Simulation summary

Formula	Symmetry	Theory	Calculated SOC-corrected band gap [eV]	experiment
rhombohedral Sr12RhBi6	R-3	r2SCAN+rVV10	0.00	-
half-Heusler YbPdSb	-	r²SCAN	0.00	-
hexagonal CePt2In	P63/mmc	r²SCAN	0.00	-
hexagonal AcPtP	P63/mmc	HSE	0.00	-
orthorhombic Ag3PtBr8	C222	r2SCAN+rVV10	0.00	-
monoclinic Pd5Sn	C2/m	r²SCAN	0.00	-
tetragonal Ni5ZnTe	P4/mmm	HSE	0.00	-
Fe6IrGa	R-3m	r²SCAN	0.00	-
tetragonal MgHf2Ga9	P4/mmm	r²SCAN	0.00	-
Sc6Fe2Pt	Immm	r²SCAN	0.00	-
monoclinic NaCuUSe4	P21/m	r²SCAN	0.00	-
rhombohedral SiTe (silicon monotelluride)	R-3m	r2SCAN+rVV10	0.00	SiTe (amorphous): optical gap = 1.24 eV (mobility edge to mobility edge transition, pump-probe reflectivity)